{"compound": "TaTi7N8(100) surface", "space_group": "Fm-3m", "method": "r2SCAN", "remark": "on the Ti3TaN4 side of (100), with the saddle 0.36 eV below the gas", "activation barrier Ea for dissociative adsorption of H2O(g) calculated with the r2SCAN functional [eV]": 0.00}
{"compound": "Ga3Ni2Sr3(001) surface", "space_group": "C2/m", "method": "r2SCAN", "remark": "on the Sr side of (001), with the saddle 0.98 eV below the gas", "activation barrier Ea for dissociative adsorption of H2O(g) calculated with the r2SCAN functional [eV]": 0.00}
{"compound": "Ti5SiSb2(100) surface", "space_group": "I4/mcm", "method": "r2SCAN", "remark": "on (100), with the saddle 1.06 eV below the gas", "activation barrier Ea for dissociative adsorption of H2O(g) calculated with the r2SCAN functional [eV]": 0.00}
{"compound": "RhBaAs2(010) surface", "space_group": "Cmcm", "method": "r2SCAN", "remark": "on the second side of (010), with the saddle 0.59 eV below the gas", "activation barrier Ea for dissociative adsorption of H2O(g) calculated with the r2SCAN functional [eV]": 0.00}
{"compound": "NiGeSb", "space_group": "Pbca", "system": "(001) surface", "method": "r2SCAN", "remark": "on (001), O next to Sb, H to Ni", "activation barrier Ea for dissociative adsorption of H2O(g) calculated with the r2SCAN functional [eV]": 0.79, "r2SCAN H2O* dissociation barrier [eV]": 1.07, "DFT-r2SCAN transition-state energy for bond cleavage in H2O [eV]": 0.79, "adsorption energy ΔE_ads of H2O dissociated into neighboring fragments, calculated with r2SCAN [eV]": -0.15}
{"compound": "Zr3GeSi(001) surface", "space_group": "Cmmm", "method": "r2SCAN", "remark": "on the Zr side of (001), with the saddle 0.94 eV below the gas", "activation barrier Ea for dissociative adsorption of H2O(g) calculated with the r2SCAN functional [eV]": 0.00}
{"compound": "orthorhombic GaLuO3(121) surface", "method": "r2SCAN", "remark": "on (121), with the saddle 1.09 eV below the gas", "activation barrier Ea for dissociative adsorption of H2O(g) calculated with the r2SCAN functional [eV]": 0.00}
{"compound": "Nb5C2(001) surface", "space_group": "C2/c", "method": "r2SCAN", "remark": "on (001), with the saddle 0.95 eV below the gas", "activation barrier Ea for dissociative adsorption of H2O(g) calculated with the r2SCAN functional [eV]": 0.00}
{"compound": "Ta", "space_group": "Im-3m", "system": "(211) surface", "method": "r2SCAN", "remark": "on (211), with the saddle 0.75 eV below the gas", "activation barrier Ea for dissociative adsorption of H2O(g) calculated with the r2SCAN functional [eV]": 0.00}
{"compound": "Ga2RuNp(120) surface", "space_group": "P21/m", "method": "r2SCAN", "remark": "on (120), with the saddle 0.34 eV below the gas", "activation barrier Ea for dissociative adsorption of H2O(g) calculated with the r2SCAN functional [eV]": 0.00}
{"compound": "CrGa4", "space_group": "Im-3m", "system": "(110) surface", "method": "r2SCAN", "remark": "on (110), next to Cr", "activation barrier Ea for dissociative adsorption of H2O(g) calculated with the r2SCAN functional [eV]": 0.06, "r2SCAN H2O* dissociation barrier [eV]": 0.65, "DFT-r2SCAN transition-state energy for bond cleavage in H2O [eV]": 0.065}
{"compound": "RuNb2Ta2(110) surface", "space_group": "I4/mmm", "method": "r2SCAN", "remark": "on (110), with the saddle 0.68 eV below the gas", "activation barrier Ea for dissociative adsorption of H2O(g) calculated with the r2SCAN functional [eV]": 0.00}
{"compound": "CrB-type CoY(010) surface", "space_group": "Cmcm", "method": "the study of a molecule's splitting in DFT (r2SCAN, on a path from the gas that only a learned potential relaxed)", "remark": "on (010)", "activation barrier Ea for dissociative adsorption of H2O(g) calculated with the r2SCAN functional [eV]": 0.00}
{"compound": "PdLi2Sb(110) surface", "space_group": "F-43m", "method": "r2SCAN", "remark": "on (110), with the saddle 0.53 eV below the gas", "activation barrier Ea for dissociative adsorption of H2O(g) calculated with the r2SCAN functional [eV]": 0.00}
{"compound": "GaZr4N2(130) surface", "space_group": "Cmcm", "method": "r2SCAN", "remark": "on (130), with the saddle 0.70 eV below the gas", "activation barrier Ea for dissociative adsorption of H2O(g) calculated with the r2SCAN functional [eV]": 0.00}
{"compound": "Cr2Nb2C3(0001) surface", "space_group": "R-3m", "method": "r2SCAN", "remark": "on (0001), with the saddle 0.04 eV below the gas", "activation barrier Ea for dissociative adsorption of H2O(g) calculated with the r2SCAN functional [eV]": 0.00}
{"compound": "CuRuNiSi(110) surface", "space_group": "F-43m", "method": "r2SCAN", "remark": "on (110), next to Cu and Ru", "activation barrier Ea for dissociative adsorption of H2O(g) calculated with the r2SCAN functional [eV]": 0.29, "r2SCAN H2O* dissociation barrier [eV]": 0.79, "DFT-r2SCAN transition-state energy for bond cleavage in H2O [eV]": 0.288}
{"compound": "InCu6Ge(001) surface", "space_group": "Pmm2", "method": "r2SCAN", "remark": "on the CuGe side of (001), O next to Cu, H to Ge", "activation barrier Ea for dissociative adsorption of H2O(g) calculated with the r2SCAN functional [eV]": 0.76, "r2SCAN H2O* dissociation barrier [eV]": 1.18, "DFT-r2SCAN transition-state energy for bond cleavage in H2O [eV]": 0.76, "adsorption energy ΔE_ads of H2O dissociated into neighboring fragments, calculated with r2SCAN [eV]": 0.18}
{"compound": "Hf5Se4(110) surface", "space_group": "I4/m", "method": "r2SCAN", "remark": "on (110), with the saddle 0.18 eV below the gas", "activation barrier Ea for dissociative adsorption of H2O(g) calculated with the r2SCAN functional [eV]": 0.00}
{"compound": "AlOsNb6(100) surface", "space_group": "Pm-3", "method": "r2SCAN", "remark": "on the Nb2Al side of (100), with the saddle 0.69 eV below the gas", "activation barrier Ea for dissociative adsorption of H2O(g) calculated with the r2SCAN functional [eV]": 0.00}
{"compound": "GaMn3V2(11-20) surface", "space_group": "P-3m1", "method": "r2SCAN", "remark": "on (11−20), with the saddle 0.32 eV below the gas", "activation barrier Ea for dissociative adsorption of H2O(g) calculated with the r2SCAN functional [eV]": 0.00}
{"compound": "NiCe(010) surface", "space_group": "Cmcm", "method": "r2SCAN", "remark": "on (010), with the saddle 0.70 eV below the gas", "activation barrier Ea for dissociative adsorption of H2O(g) calculated with the r2SCAN functional [eV]": 0.00}
{"compound": "Ti7ZrN8(100) surface", "space_group": "Fm-3m", "method": "r2SCAN", "remark": "on the TiN side of (100), with the saddle 0.38 eV below the gas", "activation barrier Ea for dissociative adsorption of H2O(g) calculated with the r2SCAN functional [eV]": 0.00}
{"compound": "HfTi3N", "space_group": "Pmn21", "system": "(010) surface", "method": "r2SCAN", "remark": "on (010), with the saddle 1.05 eV below the gas", "activation barrier Ea for dissociative adsorption of H2O(g) calculated with the r2SCAN functional [eV]": 0.00}